r²SCAN molecular dynamics gives the recoil ejection of O from the surface of initially bare TiN(100), then modified (added O: 22.4 per nm²) (kick along the outward normal to the O atom, which has 2 O-Ti bonds to the surface and is outermost, 0.71 nm² cell at 0 K) (remark: not checked against measurements) an estimated final outward KE of ejected O following a recoil of 9.905 eV of 0.28 eV and an estimated final outward KE of ejected O following a recoil of 12.6 eV of 3.26 eV.
r²SCAN molecular dynamics gives the recoil ejection of O from the surface of initially bare Al(110), then modified (added O: 4.4 per nm²) (kick along the outward normal to the O atom, which has 2 O-Al bonds to the surface and is outermost, 0.90 nm² cell at 0 K) (remark: not checked against measurements) an estimated final outward KE of ejected O following a recoil of 10.63 eV of 0.05 eV, an estimated final outward KE of ejected O following a recoil of 11.21 eV of 1.24 eV and an estimated final outward KE of ejected O following a recoil of 12.25 eV of 2.68 eV.